interstitial O near the interface of amorphous HfO2 on monolayer WS2 (0.1 Å into the monolayer WS2 from interface 1, bonded to 1 S at charge 0, bonded to 1 H + 1 Hf at charge -2) was studied in HSE06+D3(BJ) (remark: one site in one model; a metastable level; the defect moves or rebonds away from this site; this method missed its lab check), where its (-1/-2) charge transition level above the VBM of monolayer WS$_2$ equals 0.30 eV, its (-1/-2) transition level below the conduction band minimum of monolayer WS$_2$ equals 1.77 eV, its thermodynamic transition level ε(-1/-2) relative to the valence band maximum of amorphous HfO$_2$ equals 1.56 eV and its E$_C$ − E$_t$ (-1/-2, a-HfO$_2$) equals 4.00 eV.